First-principles data

Q: What does PBEsol give for GaSeTeTl [Fmmm] (uniaxial strain ∥ [100]: -1.6%)?
A: The V/N is 27.3 Å³/atom.

Q: What does rev-vdW-DF2 give for a 2D slab of InS?
A: The theoretical band gap is 1.70 eV.

Task: estimate the PET-OMAD-S (machine-learned potential) result for MoO5Pb [Amm2] (remark: without LO-TO splitting).
Answer: highest Γ-point phonon frequency 884 cm^-1

Q: What does PET-OMat-S (machine-learned potential) give for As2Ga5InP4 [Cm]?
A: The wavenumber of the lowest-lying optical phonon at the Brillouin zone centre (negative if imaginary) is 47.77 cm^-1.

Q: What does PBEsol give for a sheet of WSTe (-1% biaxial strain in its plane) (remark: doubtful)?
A: The conduction band minimum below the vacuum level is 3.07 eV.

Task: estimate the HSE06 result for InLuN2 [P4/mmm].
Answer: theoretical band gap 0.72 eV

Q: What does LDA give for Ni3Pt3Sn2 [P-4m2] (in the Pt3Ni3Pb2 lattice)?
A: The theoretical band gap is 0.00 eV.

Task: estimate the PBE0@PBE result for a sheet of Mo3Se5Te.
Answer: theoretical band gap 2.45 eV

Q: What does MS2 give for ilmenite-type MnO3Sn?
A: The maximum local spin moment is 4.522 Bohr magnetons.

Task: estimate the PBE result for BiCoS3 [P4mm] (uniaxial strain ∥ [001]: +1%).
Answer: electronic DOS in a window of about ±0.2 eV centered on the Fermi energy 0.776 states/eV per atom

Task: estimate the PBE result for Hf3NbO8 [I-42m].
Answer: V/N 11.2 Å³/atom

Q: What does LDA give for Bi3S2SbTe4 [Cm] (under +1.12% shear between [100] and [010]) (remark: doubtful: the gap is so narrow that the bands may be crossed or inverted)?
A: The theoretical minimum direct band gap is 0.015 eV.

Q: What does PBE give for CuAu-ordered AsGa2Sb [P-4m2] ((001) biaxial strain, ε = -0.5%)?
A: The V/N is 26.7 Å³/atom.

Q: What does MACE-MPA-0 (machine-learned potential) give for BGaPSb [Pmm2] (remark: doubtful: the cell is unstable against strain in DFT)?
A: The bulk modulus is 78 GPa.

Q: What does PBEsol give for Ge2PdPt5Si [Amm2] (uniaxial strain ∥ [010]: +3%)?
A: The V/N is 14.9 Å³/atom.

Task: estimate the PBE result for TaNb3As2P2 [Cm].
Answer: lattice parameter a 12.08 Å, cell length b 3.380 Å, c 6.862 Å, crystal density 8.300 g/cc, mean nearest-neighbor separation 2.563 Å and β (conventional cell) 106.5 degrees

Q: What does PBE give for AgCu2In [F-43m] (P = 2 GPa)?
A: The V/N is 15.8 Å³/atom.

Task: estimate the optB88-vdW result for delta2-MoN.
Answer: electronic DOS in a window of about ±0.2 eV centered on the Fermi energy 0.884 states/eV per atom and average vF 3.304 10⁵ m/s

Q: What does PBE+U give for B4EuOs4 [P4_2/n]?
A: The maximum local spin moment is 6.610 Bohr magnetons.

Task: estimate the PET-OMAD-S (machine-learned potential) result for VTi2NbSi8 [Amm2].
Answer: polycrystalline shear modulus in the Voigt-Reuss-Hill approximation 90.13 GPa and Young's modulus E in the Hill approximation 223.8 GPa

Task: estimate the PBE result for AgLiSn [P6_3/mmc].
Answer: V/N 20.2 Å³/atom

Task: estimate the PBEsol result for chalcopyrite MgP2Si (uniaxial ε_[001] = +1.6%, ε⊥ = 0) (remark: without LO-TO splitting).
Answer: highest Γ-point phonon frequency 469 cm^-1

Q: What does PET-OMAD-S (machine-learned potential) give for Cd2S2SeZn [P3m1]?
A: The V/N is 23.9 Å³/atom.

Task: estimate the MACE-MPA-0 (machine-learned potential) result for HfNbSi [Pnma].
Answer: wavenumber of the lowest-lying optical phonon at the Brillouin zone centre (negative if imaginary) 81.96 cm^-1